Computed values

CaSr$_2$O$_3$ (10$\bar{1}$1) [No. 164] (terminated by half a plane of Ca, with O beneath, from the bulk band edges) was studied in r2SCAN, where its electron affinity equals -0.39 eV.

Within r2SCAN, the (10-10) surface of LiMg4Os2H13 [P63/mmc] (ending in half a plane of Mg4H6 over 4 H, from the bulk band edges) is found to have an electron affinity of 1.37 eV.

ordered Ge$_{0.125}$Si$_{0.875}$O$_2$ (01$\bar{1}$1) [No. 152] (terminated by 4 O, with Ge$_2$Si$_{10}$O$_{16}$ beneath, from the bulk band edges) was studied in HSE06, where its electron affinity equals 3.01 eV.

post-perovskite MgGeO$_3$ (001) [No. 63] (terminated by half a plane of MgO, with O beneath, from the bulk band edges) was studied in HSE06, where its electron affinity equals 5.88 eV.